Calculated properties

With SevenNet-l3i5 (machine-learned potential), we obtain for BaRhRuSn2 (space group P4/nmm) (remark: without LO-TO splitting) a highest optical phonon frequency at Γ of 172 cm^-1.